DFT results

non-crystalline Si₃₆.₃₆N₁₈.₁₈O₄₅.₄₅, aluminum on the silicon site, ⟨…⟩ over sites by HSE06 (remark: this method failed its lab check in oxides; a learned potential made the glass; HSE06 spreads holes too much in silica) → ε(0/-) − E_v 0.92 eV, E_c − ε(0/-) 4.53 eV
non-crystalline Si₀.₆B₀.₄O₀.₉₁₉N₀.₅₈₇ by r²SCAN with HSE06's shift (remark: a learned potential made the glass) → computed Tauc gap 5.217 eV, refractive index (633 nm) 1.658
non-crystalline Si₀.₅Mg₀.₃₁Ti₀.₁Y₀.₀₉O₀.₉₆₄N₀.₄₅₄ by HSE06 (remark: a learned potential made the glass) → computed band gap including tail states 3.487 eV
non-crystalline 95SiO₂·5CaO by r²SCAN+rVV10 (remark: a learned potential made the glass) → optical dielectric constant 2.22, relative permittivity ε_r (static) 4.30